r2SCAN with HSE06 band edges predicts that Cl on O's site in Sc6WO12 (R-3) (site 18f at 0.02 0.18 0.88) (remark: further charges may be stable) has an emission width at 300 K (hole capture at charge 0) of 0.67 eV. r2SCAN with HSE06 band edges predicts that a vacant O site (Va_O) in Sr2In2O5 (C2/m) (site 2a at 0 0 0, in the growth that favours it most) has a formation energy with Fermi level in mid gap of -0.97 eV.